DFT results

[DFT (r2SCAN)] Hf2Ga [P63/mmc]: interband ε2 (3 eV) = 17, interband ε2 (5 eV) = 9.7
[DFT (r2SCAN)] monoclinic AlAg2Mg2 [#15]: elastic constant (C11) = 153 GPa, elastic constant (C12) = 52.1 GPa, elastic constant (C13) = 44.7 GPa, elastic constant (C22) = 56.8 GPa, elastic constant (C23) = 43.6 GPa, elastic constant (C33) = 113 GPa
[DFT (r2SCAN)] orthorhombic Cu4ZrSc2Ge4 [#71]: states at the Fermi level per eV per atom of its element (Sc 3d) = 0.45, states at the Fermi level per eV per atom of its element (Zr 4d) = 0.84, states at the Fermi level per eV per atom of its element (Cu 3d) = 0.073, states at the Fermi level per eV per atom of its element (Ge 4s) = 0.013, states at the Fermi level per eV per atom of its element (Ge 4p) = 0.15
[DFT (r2SCAN)] orthorhombic In4Sr3 [#71]: unscreened plasma energy of free electrons = 3.89 eV, least unscreened plasma energy over polarisations = 1.85 eV, lowest plasmon = 10.45 eV, plasmonic quality −ε1/ε2 at 633 nm = 0.20, sunlight absorbed by an opaque piece = 41 %, daylight through a 10 nm film = 28 %